At the LAK on r²SCAN geometries level, a Zn atom (bonded to 4 O; 3.88 Å from the defect) at an O vacancy holding two H (charge 0; as two H on metals; the missing O was bonded to 1 Ga and 2 Zn; nearest metals Ga at 1.8 Å, Zn at 2.0 Å, Zn at 2.8 Å, In at 2.9 Å and Ga at 3.7 Å) in a-InGaZnO4 (low density, 4.75 g/cc) (remark: such values missed their lab check; a learned potential made the glass) shows a quadrupole coupling C_Q of ⁶⁷Zn of -18.8 MHz.